Compound	System	Method	Remark	Infrared intensity gained (per cell, as that of one line of the same height) [km/mol]
Si(100)-(2×1), with one H on each dimer atom	gain peak (mostly the C-H stretch of CH3 bonded to N) in the infrared difference spectrum (after less before, reacting groups only, field normal to the surface, 20 cm-1 line width) of the step Si-H* + Hf(NEtMe)4 → Si-NEtMe* + HfH(NEtMe)3, 1.2 nm² cell	r2SCAN+rVV10	not checked against measurements; this method's intensities are noisy on Si and Ge, and weak ones by twofold or more; the product may have lower forms	18
α-cristobalite SiO2(101) with a single-silanol density of 4.9 nm⁻²	gain peak (mostly the O-H stretch of hydrogen-bonded OH bonded to Si; the higher in wavenumber of 2 such) in the infrared difference spectrum (after less before, reacting groups only, field normal to the surface, 20 cm-1 line width) of the step O-SiH2I* + H2O → O-SiH2(OH)* + HI (earlier: SiH2I2 binds at O-H and loses I as HI), lateral cell size 1.6 nm²	r2SCAN+rVV10	not checked against measurements; the product may have lower forms	100